boron phosphide in Fmm2, no. 42 was studied in GFN1-xTB (tight binding), where its relative energy vs. the wurtzite polymorph equals 499.7 meV/atom.
aluminum phosphide in P-6m2, no. 187 was studied in WC (remark: doubtful: it includes the strain energy of another functional's geometry), where its relative energy vs. the wurtzite polymorph equals 434.9 meV/atom.
magnesium telluride in P6422, no. 181 was studied in DFT-PBEsol, where its relative energy vs. the wurtzite polymorph equals 64.78 meV/atom.
Within SevenNet-0 (machine-learned potential), manganese mononitride in P63/mmc, no. 194 (remark: not the ground state) is found to have a relative energy vs. the wurtzite polymorph of 1.85 meV/atom.
Within WC, rock-salt aluminum nitride is found to have a relative energy vs. the wurtzite polymorph of 84.81 meV/atom.
NaCl-type gallium nitride was studied in DFT-r2SCAN, where its relative energy vs. the wurtzite polymorph equals 405.2 meV/atom.
InN in P-6m2 was studied in optB86b-vdW (remark: doubtful: it includes the strain energy of another functional's geometry), where its relative energy vs. the wurtzite polymorph equals 526.1 meV/atom.
Within LDA (VWN), zinc oxide in P63/mmc, no. 194 (remark: doubtful: it includes the strain energy of another functional's geometry) is found to have a relative energy vs. the wurtzite polymorph of 295.9 meV/atom.
Within rVV10, MgO in Pm-3n is found to have a relative energy vs. the wurtzite polymorph of 90.05 meV/atom.
Within DFT-PBE, rock-salt mercury telluride in Fm-3m, no. 225 (remark: doubtful: it includes the strain energy of another functional's geometry) is found to have a relative energy vs. the wurtzite polymorph of 143.2 meV/atom.
Within r2SCAN+D3(BJ), rock-salt CdS in Fm-3m is found to have a relative energy vs. the wurtzite polymorph of 48.09 meV/atom.
WC-type niobium nitride was studied in LDA (VWN) (remark: doubtful: it includes the strain energy of another functional's geometry), where its relative energy vs. the wurtzite polymorph equals -474.8 meV/atom.
Within PET-OMat-S (machine-learned potential), tungsten mononitride in Fm-3m, no. 225 is found to have a relative energy vs. the wurtzite polymorph of 381.4 meV/atom.
gallium phosphide in P-6m2, no. 187 was studied in SevenNet-l3i5 (machine-learned potential), where its relative energy vs. the wurtzite polymorph equals 531.7 meV/atom.
Within MACE-MPA-0 (machine-learned potential), copper(I) chloride in Fm-3m, no. 225 is found to have a relative energy vs. the wurtzite polymorph of 178.1 meV/atom.
Within MS2, zinc-blende boron nitride is found to have a relative energy vs. the wurtzite polymorph of -19.17 meV/atom.
cadmium selenide in P63/mmc, no. 194 was studied in DFT-r2SCAN, where its relative energy vs. the wurtzite polymorph equals 138.9 meV/atom.
Within DFT-PBE, AuS in F-43m (remark: doubtful: it includes the strain energy of another functional's geometry) is found to have a relative energy vs. the wurtzite polymorph of -2.55 meV/atom.
β-silicon carbide was studied in Tersoff (force field), where its relative energy vs. the wurtzite polymorph equals 0.00 meV/atom.
zinc-blende ZnS in F-43m was studied in DFT (LDA) (remark: doubtful: it includes the strain energy of another functional's geometry), where its relative energy vs. the wurtzite polymorph equals -3.91 meV/atom.
Within DFT (LDA), indium antimonide in Immm, no. 71 (remark: doubtful: it includes the strain energy of another functional's geometry) is found to have a relative energy vs. the wurtzite polymorph of 60.53 meV/atom.
θ-tantalum nitride in P-6m2, no. 187 was studied in PET-MAD-S 1.6 (machine-learned potential), where its relative energy vs. the wurtzite polymorph equals -416.2 meV/atom.
Within Tersoff (force field), SiGe in Pm is found to have a relative energy vs. the wurtzite polymorph of -0.68 meV/atom.
BeO in F-43m was studied in DFT (LDA) (remark: doubtful: it includes the strain energy of another functional's geometry), where its relative energy vs. the wurtzite polymorph equals 6.37 meV/atom.